Task: estimate the r²SCAN result for an O atom (bonded to 2 In and 1 Ga; 2.70 Å from the defect) at an O vacancy holding one H (charge +1; as H on metal; the missing O was bonded to 1 In and 2 Ga; nearest metals Ga at 1.9 Å, In at 2.3 Å, Ga at 2.8 Å, In at 3.5 Å and In at 3.6 Å) in amorphous ternary oxide containing indium and gallium in a mole ratio of 1 to 1 (remark: such values missed their lab check; a learned potential made the glass).
Answer: oxygen-17 quadrupolar coupling C_Q 5.80 MHz and EFG asymmetry parameter η 0.66

Q: What does r²SCAN give for an O atom (bonded to 4 In at 2.04 to 2.33 Å) in amorphous ternary oxide containing indium and zinc in a mole ratio of 5 to 1 (quenched structure 7, no defects) (remark: such values missed their lab check; a learned potential made the glass)?
A: The oxygen-17 quadrupolar coupling C_Q is 2.81 MHz and the EFG asymmetry parameter η is 0.63.

Task: estimate the LAK on r²SCAN geometries result for an O atom (bonded to 2 Ga and 1 Zn; 3.48 Å from the defect) at interstitial H (charge -1; as a hydroxyl; nearest metals In at 2.7 Å, In at 2.9 Å, Ga at 3.1 Å, Ga at 3.2 Å and In at 3.2 Å) in amorphous In-Ga-Zn-O (In:Ga:Zn = 1:2:1) (remark: such values missed their lab check; a learned potential made the glass; metals trap two of the electrons, and in HSE06 such forms are almost never as stable as charge +1; includes a lasting rearrangement of the glass).
Answer: oxygen-17 quadrupolar coupling C_Q 5.21 MHz

Q: What does HSE06 on r²SCAN geometries give for an O atom (bonded to 1 Ga and 2 Zn; 3.07 Å from the defect) at an O vacancy (charge +2; the missing O was bonded to 2 Ga and 1 Zn; nearest metals Zn at 1.6 Å, Ga at 2.2 Å, Ga at 2.6 Å, Zn at 3.2 Å and Ga at 3.3 Å) in amorphous ternary oxide containing gallium and zinc in a mole ratio of 1 to 1 (remark: such values missed their lab check; a learned potential made the glass; includes a lasting rearrangement of the glass; the sign means little, as η is near 1)?
A: The oxygen-17 quadrupolar coupling C_Q is -4.17 MHz.